DFT results

The recoil ejection of HfBr from the surface of reconstructed clean m-HfO₂(001) surface, subsequently with O exchanged for 2 Br (0.9 per nm²) (kick along the outward normal to the group HfBr as a whole with ligands that it shared with its neighbours, which has 4 Hf-O and 1 Hf-Br bonds to the surface and whose Hf lies 1.93 Å below the highest atom, 1.06 nm² cell at 0 K, one trajectory after a recoil of 22.05 eV, the departing fragment being the kicked atoms with any ligands that hung on them, less any that have broken away) was studied in r2SCAN molecular dynamics, where its fragment rise at 118.91 fs equals 3.54 Å, its fragment rise at 142.34 fs equals 4.00 Å, its fragment rise at 175.34 fs equals 4.53 Å, its fragment rise at 211.34 fs equals 5.02 Å and its fragment rise at 250.34 fs equals 5.53 Å.